Computed values

Calculations on the band of the Hf-O stretch of O bonded to C and Hf (the lower in wavenumber of 2 such; one mode per cell) at the reacting site after the step O-H* + Hf(OEt)4 → O-Hf(OEt)3* + EtOH on Q³ α-cristobalite SiO2(101) surface (4.9 SiOH nm⁻²) (1.6 nm² supercell) with rev-vdW-DF2 (remark: the product may have lower forms) yield an average interatomic distance in the bonds that stretch of 1.955 angstrom.